Computed values

MgAl2O4 spinel (Fd-3m), uniaxial [110] strain of +1% / DFT-LDA / energy relative to the unstrained structure 0.723 meV/atom / uniaxial stress (tension positive) 2.691 GPa
HP3-SiS2, +1.6% (100) biaxial strain / GGA-PBEsol / energy relative to the unstrained structure 2.390 meV/atom / average in-plane normal stress (+ tensile, − compressive) 1.077 GPa
monoclinic Mg2V2O7 (C2/m), -1.5% (100) biaxial strain / DFT-LDA / energy relative to the unstrained structure 2.894 meV/atom / average in-plane normal stress (+ tensile, − compressive) -2.564 GPa
CdI2-type HfS2, uniaxial [11-20] strain of -4.5% / BEEF-vdW / energy relative to the unstrained structure 21.30 meV/atom / uniaxial stress (tension positive) -6.410 GPa
tetragonal Pb5S2Se3 (I4/mmm), -1.5% (001) biaxial strain / mBEEF / energy relative to the unstrained structure 6.013 meV/atom / average in-plane normal stress (+ tensile, − compressive) -2.188 GPa
Al2Se5 (C2/m), -3% uniaxial strain along [010], other dimensions held / SCAN+rVV10 / energy relative to the unstrained structure 7.526 meV/atom / uniaxial stress (tension positive) -3.235 GPa
Al2AsSb (P3m1), +0.5% biaxial strain in the (0001) plane / GGA-PBEsol / energy relative to the unstrained structure 0.523 meV/atom / average in-plane normal stress (+ tensile, − compressive) 0.659 GPa
cubic BeZn3Te4 (P-43m), +1.5% (111) biaxial strain, out-of-plane dimension fixed / SevenNet-l3i5 (machine-learned potential) / energy relative to the unstrained structure 4.420 meV/atom / average in-plane normal stress (+ tensile, − compressive) 1.629 GPa
BaSrMo2O8 (Pm), -0.8% biaxial strain in the (100) plane / r²SCAN / energy relative to the unstrained structure 0.302 meV/atom / average in-plane normal stress (+ tensile, − compressive) -0.368 GPa
tetragonal NaCuC2 (P4/mmm), +1% strain along [100], no Poisson relaxation / GGA-PBEsol / energy relative to the unstrained structure 0.220 meV/atom / uniaxial stress (tension positive) 0.411 GPa
tetragonal RbCl2F (P4/mmm), uniaxial [100] strain of +1% / BEEF-vdW / energy relative to the unstrained structure 0.143 meV/atom / uniaxial stress (tension positive) 0.243 GPa
MgTlBiCl6 (P312), +2.4% biaxial strain in the (11-20) plane, other dimensions held / PET-OMat-S (machine-learned potential) / energy relative to the unstrained structure 3.713 meV/atom / average in-plane normal stress (+ tensile, − compressive) 0.727 GPa